DFT results

vanadium trialuminide (I4/mmm, No. 139), D0₂₂, ideal tension in [110], relaxed transverse and shear stresses by RPBE (remark: the same calculation in r2SCAN missed its lab check) => ideal tensile strength (first peak of the true stress) 21.5 GPa
product complex for the gas-phase ligand-exchange reaction VOCl3 + AlH(CH3)2 → VH(O)Cl2 + Al(CH3)2Cl, singlet spin state by ωB97X-D3(BJ) => Al-Cl distance (bond that the reaction forms) 2.32 Å, Al-Cl Mayer bond order (bond that the reaction forms) 0.54
a-InGaZnO (In:Ga:Zn = 1:3:2), O atom (bonded to 1 In, 1 Ga and 1 Zn; 3.75 Å from the defect) at an O vacancy (charge +2; the missing O was bonded to 2 Ga and 1 Zn; nearest metals Ga at 1.9 Å, Zn at 2.1 Å, Ga at 2.6 Å, Ga at 3.2 Å and Zn at 3.3 Å) by HSE06 on r2SCAN geometries (remark: such values missed their lab check; a learned potential made the glass) => quadrupole coupling C_Q of ¹⁷O 3.74 MHz
OH-terminated amorphous SiO2 (4.1 OH/nm²), reaction O-H* + O-PCl2* → (O)2PCl* + HCl (later ligand exchange; following O-H* + PCl3 → O-PCl2* + HCl; the grafted P is bonded to one O of the surface), surface cell area 1.45 nm² by transition-state theory on ωB97M-V//r2SCAN+rVV10 (remark: r2SCAN+rVV10 missed its lab check on barriers; one patch of a glass that a learned potential made) => log10 of the rate constant of crossing the barrier in s⁻¹ (100 °C) -6.3, log10 of the rate constant of crossing the barrier in s⁻¹ (200 °C) -2.4, log10 of the rate constant of crossing the barrier in s⁻¹ (300 °C) 0.1, log10 of the rate constant of crossing the barrier in s⁻¹ (400 °C) 1.9
Si–Si oxidation by HO2⁻(aq) in silicon modeled as the SiH2(SiH3)-SiH3 cluster, 1 mol L⁻¹ etchant, stepwise oxidation mechanism, no extra explicit waters by ωB97M-V/SMD//B3LYP-D4 (remark: this method missed its lab check; with so few waters the separated reactants lie too high, so the etchant seems too reactive) => Gibbs energy of the reactant complex relative to the separated reactants (25 °C) 22.6 kJ/mol, Gibbs energy of the first intermediate relative to the separated reactants (with the bond whole, 25 °C) -9.8 kJ/mol, Gibbs energy of the second transition state relative to the separated reactants (Si-O forms and Si-O breaks, 25 °C) 19.7 kJ/mol, Gibbs energy of the second intermediate relative to the separated reactants (adduct, 25 °C) -8.5 kJ/mol, Gibbs energy of the third transition state relative to the separated reactants (Si-O forms, Si-Si breaks and O-O breaks, 25 °C) 20.7 kJ/mol, Gibbs energy of the product complex relative to the separated reactants (25 °C) -510.0 kJ/mol
wurtzite CdSe (P63mc) with Al on 6.25% of the Cd sites (1.1×10²¹ cm⁻³), periodic array of neutral dopants, at the undoped r2SCAN+rVV10 lattice, no spin-orbit coupling by LAK on r2SCAN geometries (remark: the same calculation in HSE06 missed its lab check; the Fermi level is uncertain) => Fermi level above the valence band edge 2.777 eV, rise of the absorption edge 1.390 eV
Br-doped γ-InSe (space group R3m), 6.25% Br on the Se sublattice, 1.1×10²¹ cm⁻³, layered bulk crystal, neutral dopants repeated periodically, site touching 3 In in the upper half of its layer along z, lattice constants of the undoped crystal (r2SCAN+rVV10), site symmetry 3m, SOC excluded by r2SCAN on r2SCAN+rVV10 geometries (remark: not checked against measurements) => theoretical band gap of the undoped host 0.810 eV
CuBe(1 0 0) surface (Pm-3m, No. 221), relaxed 1×1 slab, t = 16.0 Å, layer spacing d = 1.34 Å at the cut, as-cleaved Cu/Be surfaces, uppermost Be on the Be surface by r2SCAN => outward displacement from the bulk site -0.20 Å, lateral displacement from the bulk site 0.00 Å, Bader charge 1.40 e, shortest Be-Cu distance 2.198 Å